Formula; Symmetry; System; Method; Result
intermetallic Mg₅Ni; P6̄2m; substitutional tin on the magnesium site (Sn(Mg)) (next to 10 Mg and 2 Ni), on 1 of 30 sublattice sites; GGA-PBEsol; electronic DOS in a window of about ±0.4 eV centered on the Fermi energy 0.405 states/eV per atom
MgCd5Hg2Se8; Cm; -; GGA-PBEsol; energy relative to the composition-weighted average of Cd₃HgSe₄ and Mg₃HgSe₄ in their R3m forms 0.846 meV atom⁻¹